[MS-B86bl] RbKZnSe in No. 216: formation energy per atom = -0.49 eV/atom
[vdW-DF-cx] Ag4PtCu3 in C2/m: computed bandgap = 0.00 eV